LDA run on Zn and Si co-doped wurtzite AlN (25% and 25% of cation sites, respectively), fully relaxed, single Al24Zn12Si12N48 SQS (remark: the same calculation in r2SCAN+rVV10 missed its lab check) finished: thickness coupling coefficient kt² = 3.9 %
r2SCAN + T-matrix and Boltzmann transport run on ZnInGaO4 (R3m), Sb on Ga's site, ordered model, charge +2, no free-carrier scattering, 1e20 defects/cm³, averaged over directions (remark: this method missed its lab check on dopants that give free carriers; the defect's scattering is probably a little low; the real, disordered material conducts heat much less well; probably a little high, from the phonon mesh) finished: relative lowering of the 300 K lattice thermal conductivity = 12 %, extra thermal resistivity at T = 300 K = 5.5 m K/kW
HSE06 run on F_O in amorphous In-Ga oxide (In:Ga = 1:5), on a threefold O site with Ga (1.82, 1.85 Å) and In (2.13 Å) neighbors in the defect-free host, Fermi energy at the conduction band edge, with respect to ½F2 and ½O2 (remark: a learned potential made the glass; not checked against measurements; one site in one model; includes a lasting rearrangement of the glass) finished: ΔEf (charge -1) = 0.99 eV
scalar-relativistic CCSD(T) run on fluorine–scandium neutral-atom pair in isolation, most stable electronic state found, E = 0 for the dissociated atoms (remark: not checked against measurements) finished: interaction energy at a separation of 0.4 Å = 865.8 eV, interaction energy at a separation of 0.45 Å = 642.7 eV, interaction energy at a separation of 0.5 Å = 472.9 eV, interaction energy at a separation of 0.6 Å = 254.2 eV, interaction energy at a separation of 0.7 Å = 140.6 eV, interaction energy at a separation of 0.8 Å = 81.12 eV
ωB97M-V/C-PCM//B3LYP-D4 run on Si-H bond cleavage in Si(GeH3)(OH)2-H (SiGe cluster model) by aqueous HF2⁻, with 3 extra explicit water molecules and 1 M etchant, via an associative route (remark: this method missed its lab check; the change with temperature is unreliable) finished: log10 of the Eyring rate constant per bond (s⁻¹) at 80 °C and 1 M etchant = 3.3
rev-vdW-DF2 run on a 4-layer stack of H-MoTe2 in AbA CaC BcB CbC stacking, sites lettered from the bottom, anions in capitals (remark: not checked against measurements) finished: average electrostatic potential at the atoms of layer 2 relative to those of layer 1 (layers numbered from the bottom) = 65.8 mV, average electrostatic potential at the atoms of layer 3 relative to those of layer 2 (layers numbered from the bottom) = 57.1 mV, average electrostatic potential at the atoms of layer 4 relative to those of layer 3 (layers numbered from the bottom) = -7.7 mV
vdW-DF2 run on N2 adsorbed at the bare (100) face of cubic TaN, distorted, molecularly adsorbed at 0.65 per nm² (remark: the same calculation in r2SCAN+rVV10 missed its lab check; may be bound too weakly, as the slab may not have reached its lower form; the thin slab distorts; the surface is metastable, as it has a lower form) finished: ΔE_ads (negative means binding) = -0.09 eV
TASK run on interstitial H near the interface of SiO2 on Si(111), 0.1 Å into the amorphous SiO2 from interface 2, bonded to 2 Si at charge +1, bonded to 1 Si at charge -1 (remark: one site in one model; the same calculation in HSE06 missed its lab check) finished: thermodynamic transition level ε(+1/-1) relative to the Si valence band maximum = 0.65 eV
ωB97M-V//ωB97X-D3(BJ) run on the reactant complex of the gas-phase abstraction RhH(CO)4 + H → Rh(CO)4 + H2, doublet (remark: not checked against measurements) finished: H_rel (298 K, separated reactants as zero) = 0.7 kJ/mol
RPBE//rev-vdW-DF2 run on H adatom overlayer on Ir(111), simulation cell of 1.03 nm² in the surface plane finished: ΔEf per adsorbate at 15.5 nm^-2 vs. H2(g), mean = -0.29 eV, ΔEf per adsorbate at 17.4 nm^-2 vs. H2(g), mean = -0.25 eV, ΔEf per adsorbate at 21.3 nm^-2 vs. H2(g), mean = -0.19 eV, ΔEf per adsorbate at 23.3 nm^-2 vs. H2(g), mean = -0.16 eV
HISS run on F on O's site in amorphous In-Zn oxide (In:Zn = 1:2), mean over sites (remark: a learned potential made the glass; not checked against measurements) finished: incorporation energy of ½F2 into the O vacancy (initial charge +2, final charge +1, Fermi energy at the CBM, negative if exothermic) = -4.58 eV
ωB97M-V/SMD//B3LYP-D4 run on H3O⁺-assisted Si–O bond cleavage by H3PO4 in the low-k organosilicate cluster model Si(CH3)(OH)2-OSiH3 in aqueous solution, explicit solvation by 3 extra waters, 1 molar etchant in preassociated form, associative channel (remark: this method missed its lab check) finished: electronic energy of the reactant complex relative to the isolated reactants = -44.9 kJ/mol, ΔE_elec of TS1 (Si–O formation, H transfer) vs. separated reactants = 0.9 kJ/mol, electronic energy ΔE of the addition intermediate referenced to the free reactants = -2.5 kJ/mol, electronic energy ΔEel of the second TS (H transfer with rupture of the Si–O bond) referenced to the infinitely separated reactants = 11.6 kJ/mol, electronic energy of the post-reaction complex with respect to the separated reactants = -35.6 kJ/mol
r2SCAN+rVV10 run on RuO4 on Ru(0001)-(1×1)-H with H in fcc hollow sites, molecularly adsorbed at 0.99 per nm² (remark: not checked against measurements; at best metastable, as a reacted form is lower in r2SCAN+rVV10) finished: ΔE_ads (negative means binding) = -0.81 eV
scalar-relativistic r2SCAN run on oxygen–xenon neutral-atom pair in isolation, most stable electronic state found finished: HOMO level at 1.1 Å separation = -5.69 eV, HOMO level at 1.2 Å separation = -5.81 eV, HOMO level at 1.3 Å separation = -5.95 eV, HOMO level at 1.4 Å separation = -6.06 eV, HOMO level at 1.5 Å separation = -6.15 eV, HOMO level at 1.6 Å separation = -6.20 eV
B2GP-PLYP-D3(BJ)//ωB97X-D3(BJ) run on the gas-phase dissociation Sb(OEt)2 → Sb(OEt) + OEt (remark: not checked against measurements; a structure keeps a stray imaginary mode) finished: BDE at 0 K = 2.86 eV
r2SCAN+rVV10 run on clean copper (111) surface, inhibitor layer of acetone (bound by acetone → C3H5O* + ½ H2), 1.48 nm² surface unit cell, packing density 0.7 molecules/nm² finished: ⟨d(C–Cu)⟩ for bonds to the surface = 2.25 Å, ⟨d(O–Cu)⟩ for bonds to the surface = 2.09 Å, mean net Bader charge of the largest adsorbed fragment per molecule = -0.54 e, supercell dipole moment change from the uninhibited surface, positive when the positive end points to the vacuum = 0.42 e Å